Si(111) terminated with 1 ML H (one per top Si atom) and loaded with 2.6 HCl/nm², in-plane supercell area: 1.15 nm2 / r²SCAN+rVV10 (remark: a rebuilt layer, which a real surface needn't reach) / avg. Bader partial charge, added Cl on 1 Si: -0.77 e / d(Cl-Si), mean for added Cl bonded to 1 Si: 2.049 Å
amorphous InZnO_x (In/Zn = 1/3), O atom (bonded to 1 In and 3 Zn; 3.67 Å from the defect) at an O vacancy (charge +2; the missing O was bonded to 4 In; nearest metals In at 2.2 Å, In at 2.5 Å, In at 2.6 Å, In at 2.6 Å and Zn at 2.9 Å) / HSE06 on r²SCAN geometries (remark: such values missed their lab check; a learned potential made the glass) / electric quadrupole coupling constant C_Q of the O-17 nucleus: -2.61 MHz